Calculated properties

[DFT-r2SCAN] amorphous InGaZnO_x (In/Ga/Zn molar ratio 4/2/3), In atom (bonded to 6 O; 3.76 Å from the defect) at interstitial H (charge -1; as a hydroxyl; nearest metals In at 2.6 Å, In at 2.7 Å, In at 3.0 Å, Zn at 3.0 Å and In at 3.2 Å) (remark: not checked against measurements; a learned potential made the glass; metals trap two of the electrons, and in HSE06 such forms are almost never as stable as charge +1; without the cell's charged background, about 0.2 eV higher per unit of positive charge; with the core hole its sign may differ): ΔEB(In 1s, initial state) with respect to the pristine-film In average = -0.02 eV, initial-state In 1s core-level binding energy shift relative to the same atom in the defect-free structure = 0.07 eV
[DFT-r2SCAN] amorphous InGaZnO_x (In/Ga/Zn molar ratio 3/1/1), In atom (bonded to 5 O and 1 H; to 6 O without the defect; 1.93 Å from the defect) at an O vacancy holding two H (charge 0; as two H on metals; the missing O was bonded to 2 In and 2 Zn; nearest metals Zn at 1.9 Å, In at 2.2 Å, Zn at 2.5 Å, In at 2.5 Å and Zn at 3.0 Å) (remark: not checked against measurements; a learned potential made the glass; with the core hole its sign may differ): ΔEB(In 1s, initial state) with respect to the pristine-film In average = 0.20 eV, initial-state In 1s core-level binding energy shift relative to the same atom in the defect-free structure = 0.21 eV
[DFT-r2SCAN] amorphous InGaZnO_x (In/Ga/Zn molar ratio 2/1/1), In atom (bonded to 5 O; 3.88 Å from the defect) at an O vacancy holding two H (charge +2; as one H on metal and a hydroxyl; the missing O was bonded to 1 In, 1 Ga and 2 Zn; nearest metals In at 1.8 Å, Zn at 2.0 Å, Zn at 2.2 Å, Ga at 2.4 Å and Zn at 3.6 Å) (remark: not checked against measurements; a learned potential made the glass; without the cell's charged background, about 0.2 eV higher per unit of positive charge; with the core hole its sign may differ): ΔEB(In 1s, initial state) with respect to the pristine-film In average = 0.57 eV, initial-state In 1s core-level binding energy shift relative to the same atom in the defect-free structure = 0.34 eV
[DFT-r2SCAN] amorphous InGaZnO4 of low density (5.53 g/cm³), In atom (bonded to 5 O; 3.45 Å from the defect) at interstitial H (charge -1; as H on metal; nearest metals Ga at 1.5 Å, Ga at 2.5 Å, Zn at 2.8 Å, Ga at 3.3 Å and Ga at 3.4 Å) (remark: not checked against measurements; a learned potential made the glass; usually not the lowest form at this charge; includes a lasting rearrangement of the glass; without the cell's charged background, about 0.2 eV higher per unit of positive charge; with the core hole its sign may differ): ΔEB(In 1s, initial state) with respect to the pristine-film In average = -0.04 eV, initial-state In 1s core-level binding energy shift relative to the same atom in the defect-free structure = 0.00 eV
[DFT-r2SCAN] amorphous InGaZnO_x (In/Ga/Zn molar ratio 3/1/2), In atom (bonded to 6 O; to 5 O without the defect; 3.42 Å from the defect) at an O vacancy holding one H (charge +1; as H on metal; the missing O was bonded to 4 In; nearest metals In at 2.0 Å, In at 2.3 Å, In at 2.4 Å, In at 2.4 Å and In at 3.4 Å) (remark: not checked against measurements; a learned potential made the glass; the structure isn't a minimum in HSE06; includes a lasting rearrangement of the glass; without the cell's charged background, about 0.2 eV higher per unit of positive charge; with the core hole its sign may differ): ΔEB(In 1s, initial state) with respect to the pristine-film In average = 0.13 eV, initial-state In 1s core-level binding energy shift relative to the same atom in the defect-free structure = -0.12 eV
[DFT-r2SCAN] amorphous In-Ga oxide (In:Ga = 2:1), In atom (neighbours O at 2.06, 2.08, 2.15, 2.20, 2.25 and 2.57 Å; nearest metal In at 3.13 Å), defect-free, quenched sample 1 (remark: not checked against measurements; a learned potential made the glass): ΔEB(In 1s, initial state) with respect to the pristine-film In average = -0.10 eV
[DFT-r2SCAN] amorphous InGaZnO_x (In/Ga/Zn molar ratio 5/1/6), In atom (with a share of the trapped electrons; neighbours O at 2.15, 2.18 and 2.18 Å; nearest metal In at 3.07 Å; 2.86 Å from the defect) at interstitial H (charge -1; as a hydroxyl; nearest metals Zn at 2.4 Å, Zn at 2.5 Å, In at 2.5 Å, Zn at 2.5 Å and In at 2.9 Å) (remark: not checked against measurements; a learned potential made the glass; metals trap two of the electrons, and in HSE06 such forms are almost never as stable as charge +1; includes a lasting rearrangement of the glass; without the cell's charged background, about 0.2 eV higher per unit of positive charge; with the core hole its sign may differ): ΔEB(In 1s, initial state) with respect to the pristine-film In average = 0.28 eV, initial-state In 1s core-level binding energy shift relative to the same atom in the defect-free structure = 0.26 eV
[DFT-r2SCAN] amorphous InGaZnO_x (In/Ga/Zn molar ratio 1/1/2), In atom (bonded to 6 O; 3.61 Å from the defect) at an O vacancy (charge 0; the missing O was bonded to 1 In, 1 Ga and 2 Zn; nearest metals Zn at 1.6 Å, In at 1.9 Å, Zn at 2.3 Å, Ga at 2.5 Å and Zn at 3.2 Å) (remark: not checked against measurements; a learned potential made the glass; it may ionize in a larger cell; includes a lasting rearrangement of the glass; with the core hole its sign may differ): ΔEB(In 1s, initial state) with respect to the pristine-film In average = -0.10 eV, initial-state In 1s core-level binding energy shift relative to the same atom in the defect-free structure = 0.06 eV
[DFT-r2SCAN] amorphous-phase In2O3, In atom (with a share of the trapped electrons; neighbours O at 2.11, 2.24, 2.24 and 2.27 Å; nearest metal In at 2.87 Å; 3.12 Å from the defect) at interstitial H (charge -1; as a hydroxyl; nearest metals In at 2.6 Å, In at 2.7 Å, In at 3.0 Å, In at 3.1 Å and In at 3.2 Å) (remark: not checked against measurements; a learned potential made the glass; it may ionize in a larger cell; metals trap two of the electrons, and in HSE06 such forms are almost never as stable as charge +1; includes a lasting rearrangement of the glass; without the cell's charged background, about 0.2 eV higher per unit of positive charge; with the core hole its sign may differ): ΔEB(In 1s, initial state) with respect to the pristine-film In average = 0.44 eV, initial-state In 1s core-level binding energy shift relative to the same atom in the defect-free structure = 0.08 eV
[DFT-r2SCAN] amorphous InGaZnO_x (In/Ga/Zn molar ratio 2/1/3), In atom (bonded to 5 O and 1 H; to 6 O without the defect; 2.26 Å from the defect) at an O vacancy holding one H (charge +1; as H on metal; the missing O was bonded to 2 In and 1 Zn; nearest metals Zn at 1.8 Å, In at 2.0 Å, In at 2.3 Å, In at 3.3 Å and Zn at 3.5 Å) (remark: not checked against measurements; a learned potential made the glass; without the cell's charged background, about 0.2 eV higher per unit of positive charge; with the core hole its sign may differ): ΔEB(In 1s, initial state) with respect to the pristine-film In average = -0.26 eV, initial-state In 1s core-level binding energy shift relative to the same atom in the defect-free structure = 0.68 eV
[DFT-r2SCAN] amorphous InGaZnO_x (In/Ga/Zn molar ratio 1/2/1), In atom (bonded to 6 O; 3.54 Å from the defect) at interstitial H (charge +1; as a hydroxyl; nearest metals Ga at 2.5 Å, Ga at 2.5 Å, In at 2.6 Å, Ga at 2.9 Å and Ga at 3.3 Å) (remark: not checked against measurements; a learned potential made the glass; without the cell's charged background, about 0.2 eV higher per unit of positive charge; with the core hole its sign may differ): ΔEB(In 1s, initial state) with respect to the pristine-film In average = -0.20 eV, initial-state In 1s core-level binding energy shift relative to the same atom in the defect-free structure = -0.06 eV
[DFT-r2SCAN] amorphous InGaZnO_x (In/Ga/Zn molar ratio 4/1/1), In atom (bonded to 6 O; 3.68 Å from the defect) at an O vacancy (charge 0; the missing O was bonded to 3 In and 1 Zn; nearest metals Zn at 1.9 Å, In at 2.0 Å, In at 2.1 Å, In at 2.3 Å and In at 3.7 Å) (remark: not checked against measurements; a learned potential made the glass; it may ionize in a larger cell; with the core hole its sign may differ): ΔEB(In 1s, initial state) with respect to the pristine-film In average = -0.07 eV, initial-state In 1s core-level binding energy shift relative to the same atom in the defect-free structure = 0.07 eV